Compound & Symmetry & System & experimental value & Functional & Result \\
\hline
NiCoGeSi & Pmc2_1 & - & - & PBEsol & lattice constant a 3.216 Å; lattice constant b 5.822 Å; lattice constant c 5.234 Å; density 7.399 g/cm³; mean distance to the nearest neighbour 2.283 Å; shortest distance between two atoms 2.271 Å \\
CaCN2 & R-3m & neutral C on the N site (CN), cell size N_atoms = 32 & - & PBE & largest spin moment on one atom 0.262 μB \\
MoTe2 & - & two-dimensional (2D) nanosheet & - & GLLB-SC & computed widest gap near the Fermi level 1.734 eV; computed gap between filled and empty levels 1.734 eV \\
wurtzite ZnS & - & - & a = 3.811, c = 6.234 Å (wurtzite, 300 K), density 4.09 g/cm³ (wurtzite 2H, X-ray density) & PBE & lattice constant a 3.846 Å; lattice constant c 6.307 Å; density 4.005 g/cm³; mean distance to the nearest neighbour 2.357 Å; shortest distance between two atoms 2.357 Å \\